First-principles data

At the HSE level, the Te_Sb–V_Sb complex in gallium(III) antimonide (remark: Te_Sb–v_Sb(0) can rearrange into a lower defect; the host may rearrange around Te_Sb–v_Sb(0); Te_Sb–v_Sb can rearrange into a lower defect) shows a (0/2-) charge transition level above the VBM of 0.73 eV and a (0/2-) charge transition level below the CBM of 0.03 eV.